Computed values

the reaction Ir(CH3NC(CH3)NCH2)* → Ir* + CH3NC(CH3)NCH2* on Al/Ir-terminated IrAl(110) was studied in optB88-vdW//rev-vdW-DF2 (remark: the same calculation in rev-vdW-DF2 missed its lab check; the barrier may be too low, as DFT didn't follow the whole path), where its activation barrier from the adsorbed reactant equals 0.91 eV. Butanal adsorbed on β-Si<sub>3</sub>N<sub>4</sub>(0001) surface with OH and NH densities of 6.0 and 6.0 nm⁻², respectively (1.50 nm² supercell) was studied in r²SCAN+rVV10 (remark: the slab has a lower form), where its change in the cell's dipole moment on adsorption (positive if its positive end points outward) equals 0.79 e Å, its zero-point correction to the adsorption energy equals 0.04 eV and its harmonic entropy of adsorption (250 °C, 1 bar) equals -163 J/(mol K). Within optB88-vdW//rev-vdW-DF2, the reaction Ni(dmap)2(g) + SiH2Cl2(g) → NiSi(s) + 2 CH3N(CH3)CH2C(CH3)O(g) + H2(g) + 2 HCl(g) (dmap: 1-dimethylamino-2-propoxide) (remark: this method missed its lab check, putting depositions too far uphill) is found to have an electronic reaction energy of 1.74 eV, a reaction free energy with each gas at 1 bar (200 °C) of -1.08 eV, a reaction free energy with each gas at 1 bar (300 °C) of -1.59 eV and a reaction free energy with each gas at 1 bar (400 °C) of -2.10 eV. Within PBEsol, rock-salt MgO with 8 Ca for Mg in 16 formula units (one quasi-random cell, stress-free, space group P1, pseudocubic axes a ≤ b ≤ c) (remark: not checked against measurements; includes local shifts around the defects) is found to have a mean polar displacement of Mg along a of 0.007 Å, a mean polar displacement of Mg along b of 0.001 Å, a mean polar displacement of Mg along c of 0.002 Å and an ionic polarization from formal charges of 0.5 μC/cm².